## Ta12SnAu3 (Fm-3)
r2SCAN results
ΔEf: -0.1 eV per atom

## CrGaInO₆Sc (#146)
HSE06 results
ΔEf: -2.4 eV per atom

## Be₃SSe₂ (#12)
r2SCAN+D3(BJ) results
ΔEf: -0.9 eV per atom

## C₂Ge₅Si₃ (#44)
SevenNet-0 (machine-learned potential) results
remark: doubtful: it relaxed to a cell whose proportions differ from the given one's by over 8%
ΔEf: 0.3 eV per atom

## RbCl3 (P-1)
HSE06 results
ΔEf: -1.0 eV per atom

## half-Heusler AuHoPb
PET-OMat-S (machine-learned potential) results
ΔEf: -0.7 eV per atom

## Bi₃SbSc₄ (#13)
r2SCAN+SOC results
ΔEf: -0.9 eV per atom

## AlAuS₂ (#15)
PBEsol results
ΔEf: -0.7 eV per atom

## Hf₂S₅SeV (#8)
PET-OMat-S (machine-learned potential) results
remark: doubtful: it includes the strain energy of another functional's geometry
ΔEf: -1.2 eV per atom

## La2Ni3Pd4 (Fmmm)
MACE-MPA-0 (machine-learned potential) results
ΔEf: -0.5 eV per atom

## Au2Al (Cmc21)
r2SCAN results
ΔEf: -0.3 eV per atom
observed: Au2Al (γ): formation enthalpy -104.7 kJ/mol

## Mg2NiS2O2 (Cmmm)
PBEsol results
ΔEf: -1.3 eV per atom

## Ba3Pd4Zn4 (I-43m)
r2SCAN+SOC results
ΔEf: -0.5 eV per atom

## Fe₃Mn₂Ni₂ (#12)
r2SCAN results
remark: not the ground state; doubtful: it includes the strain energy of another functional's geometry
ΔEf: 0.3 eV per atom

## CrGe₂O₈V (#44)
TM results
remark: doubtful: it includes the strain energy of another functional's geometry
ΔEf: -2.0 eV per atom

## Co₈Fe₂MnNi (#35)
HSE06 results
remark: doubtful: it includes the strain energy of another functional's geometry
ΔEf: 0.0 eV per atom

## Ti4WRu3 (P4/mmm)
HSE06 results
remark: doubtful: it includes the strain energy of another functional's geometry
ΔEf: -0.7 eV per atom

## Hf4PtPd (P4/mmm)
PET-OMat-S (machine-learned potential) results
ΔEf: -0.6 eV per atom

## Bi₂Ni₃Te₂ (#12)
LDA results
remark: doubtful: it includes the strain energy of another functional's geometry
ΔEf: -0.2 eV per atom

## Hf4Cu4Ge2Si2BiSb3 (Fmm2)
PET-OMat-S (machine-learned potential) results
ΔEf: -0.2 eV per atom

## CoGe₄Ir₂ (#12)
HSE06 results
remark: doubtful: it includes the strain energy of another functional's geometry
ΔEf: -0.2 eV per atom

## As₂HfP₂Zr₅ (#8)
PBEsol results
ΔEf: -1.0 eV per atom

## PbSnTi₆ (#210)
HSE06 results
remark: doubtful: it includes the strain energy of another functional's geometry
ΔEf: -0.2 eV per atom

## Co₆CuNi₃ (#38)
SevenNet-0 (machine-learned potential) results
ΔEf: 0.1 eV per atom